Calculations on the previously bare (111) facet of bixbyite-phase In2O3 on which O atoms at an areal density of 0.6 nm⁻² have each been replaced with 2 F (surface area of 1.78 nm² per cell) with r2SCAN+rVV10 yield a change in vacuum level on surface modification, aligned to the potential in the slab interior of 0.13 eV. Calculations on the reaction chain-C6* → 2 CCC* on Ni-terminated δ-Ni2Si(100) (axes b < a < c) (chain-C6: a chain of bare carbon atoms) with RPBE//rev-vdW-DF2 (remark: the surface itself rearranges; a much lower path may exist) yield an activation energy from the adsorbed reactant of 2.29 eV. Calculations on gaseous SeO2Br2 (name: dibromodioxoselenium) with ωB97M-V//ωB97X-D3(BJ) yield a Br 4p component of the MO hosting the attached electron after geometry relaxation of the anion of 55 %, an O 2p component of the MO hosting the attached electron after geometry relaxation of the anion of 20 %, a Se 4s component of the MO hosting the attached electron after geometry relaxation of the anion of 14 %, a Se 4p component of the MO hosting the attached electron after geometry relaxation of the anion of 8 % and a √⟨r²⟩ of the excess-electron orbital at the anion's equilibrium structure of 2.4 Å. Calculations on the point defect H_i in zinc-blende GaP (BTE-RTA, T = 300 K, q = -1, n_def = 1e20 cm⁻³, carrier-phonon scattering not included) with HSE06 (partly with r2SCAN force constants) + T-matrix and Boltzmann transport (remark: the same calculation in r2SCAN missed its lab check on dopants that give free carriers; the defect's scattering is probably a little low; may not be converged in the phonon mesh) yield a phonon frequency at 50% cumulative lattice thermal conductivity of 1.4 THz and a phonon mean free path at 50% cumulative thermal conductivity of 560 nm. With r2SCAN+rVV10, we obtain for the reaction Si-H* + GaEt3 → Si-GaEt2* + C2H6 (ligand exchange on a hydrogen-ended surface) on Si(100)-(2×1):H (one H per dimer atom) (in-plane supercell area of 1.18 nm²) a d_Ga–Si (newly formed bond, final state) of 2.41 Å. Calculations on RhSn4 (space group I41/acd, no. 142) (after r2SCAN structural relaxation) with HSE06 + Boltzmann transport with a constant relaxation time (remark: the same calculation in r2SCAN missed its lab check on Hall coefficients for a constant mean free path; a component's sign depends on the scattering that is assumed) yield an ordinary RH at 295 K (H ∥ a, low-field limit, negative if electron-like) of 5.58 ×10⁻¹⁰ m³/C, a low-field ordinary Hall coefficient RH at 295 K for B ∥ c of 2.40 ×10⁻¹⁰ m³/C and an orientationally averaged weak-field ordinary Hall coefficient at 295 K of 4.53 ×10⁻¹⁰ m³/C. With r2SCAN+rVV10, we obtain for restructured pre-fluorinated monoclinic ZrO2(-111) carrying F, following adsorption of 1.5 HF molecules per nm² (surface area of 1.33 nm² per cell) a change in vacuum level on surface modification, aligned to the potential in the slab interior of -0.05 eV. Calculations on the reaction N-H* + N-Hf(NMe2)3* → (N)2Hf(NMe2)2* + HNMe2 (later ligand exchange; following N-H* + Hf(NMe2)4 → N-Hf(NMe2)3* + HNMe2; the grafted Hf is bonded to one NH and one NH2 of the surface) on β-Si3N4(0001) with 6.0 NH2 and 6.0 NH per nm² (1.50 nm² cell) with r2SCAN+rVV10 yield a ZPE correction to Ea of -0.12 eV and a zero-point energy correction to the reaction energy to the separated products of -0.04 eV. With r2SCAN+rVV10, we obtain for a top Mg atom (originally bonded to 5 Cl) carrying 2 PMe3 on MgCl2(10-14) (1.56 nm² cell) (remark: a state may be metastable) a Bader charge of the Mg atom of 1.69 e, a total net charge on the ligands (Bader) of 0.06 e, a displacement of the Mg atom away from the surface of 1.51 Å, a shortest Mg-surface bond distance, d_min of 2.46 Å and a remaining surface coordination of the Mg atom, ligands excluded of 3. With PBEsol ΔSCF on HSE06 geometries, we obtain for a Si atom (bonded to 1 O at 1.64 Å and 3 Si at 2.32 to 2.35 Å; 3.0 Å from the defect's centre; 2.4 Å into the Si from the interface) at a regular Si-Si bond with added H (charge 0; spin moment 1 μB; 0.5 Å into the Si from the interface) in a stack of SiO2/Si(001) (model 3) (remark: atoms' shifts narrowly missed their lab check; one small model of the interface; the mean of any spin-split line; the passivant doesn't stay bonded at the defect; the named bond stays whole, and another breaks; the frozen core made Si's shifts 12% too large in test molecules) a Si 2p binding energy shift with respect to the same atom without the defect of 0.03 eV. With rev-vdW-DF2 on r2SCAN+rVV10 geometries, we obtain for the reaction Al-N + H2O → Al-OH + H-N of one molecule with one Al-N bond in glassy Al3O3N (r(Al–N) = 1.87 Å, one bond selected for low ETS, attacked Al CN = 3 (O) + 1 (N), leaving N CN = 4 (Al), θ(Al–N–Al) = 87°/116°/129° to this bond) (remark: barely checked against measurements; a learned potential made the glass; other bonds change too; probably about 0.2 eV too low, to judge by coupled cluster on molecules; the search is unsure in glasses with a metal; includes the molecule's move from another atom, where it may react more easily; the attacked bond doesn't fully break) an activation energy relative to the molecule's lowest-energy state next to the bond of 0.57 eV. With HSE, we obtain for interstitial Ni in wurtzite AlN (space group P63mc) a d_min(Ni–N), q = +2 of 2.04 Å, a d_min(Ni–N), q = +1 of 2.00 Å, a d_min(Ni–N), q = 0 of 1.94 Å and a d_min(Ni–N), q = -2 of 1.99 Å. Calculations on the dissociation of adsorbed BH3 into adsorbed BH2 and H on Cl-precovered Mo(110) (8.9 Cl atoms per nm²) (in-plane cell area 1.12 nm²) with r2SCAN+rVV10//rev-vdW-DF2 (remark: the same calculation in rev-vdW-DF2 missed its lab check on clean surfaces' barriers; any barrier to entering the layer is left out) yield an ETS relative to the gas-phase reactant of -1.10 eV. Calculations on the reaction SiH2Cl* → SiH2* + Cl* (decomposition of an adsorbed fragment; the group's Cl moves to a surface Ge atom that is three or more bonds from its site, and its Si atom bonds to a surface Ge atom that is two bonds from its site) at the two atoms of one dimer (Ge-SiH2Cl and Ge-Cl) on clean Ge(001)-(2×1) apart from the reaction site (A = 2.56 nm² per surface cell) with r2SCAN+rVV10 (remark: other bonds change too) yield a ZPE correction to Ea of -0.03 eV. With r²SCAN, we obtain for the coherent (111) twin boundary in C (space group Fd-3m, no. 227) (3% tensile strain normal to the plane, including the work done against the constant normal stress, periodic repeat of 36 Å) (remark: not checked against measurements; a shift away from the gap comes only from the repetition) a theoretical decrease in band gap of -0.039 eV, a valence band edge shift with respect to the perfect crystal of 0.016 eV and a conduction band offset relative to the perfect crystal (positive upward) of 0.055 eV. Calculations on a Zn atom (bonded to 4 O; 2.90 Å from the defect) at interstitial H (charge -1; as H on metal; nearest metals Zn at 1.6 Å, Zn at 1.9 Å, Zn at 2.4 Å, Zn at 2.4 Å and Zn at 2.9 Å) in amorphous InZnO_x (In/Zn = 1/5) with HSE06 on r2SCAN geometries (remark: such values missed their lab check; a learned potential made the glass; usually not the lowest form at this charge) yield a nuclear quadrupole coupling constant C_Q of ⁶⁷Zn of -18.0 MHz.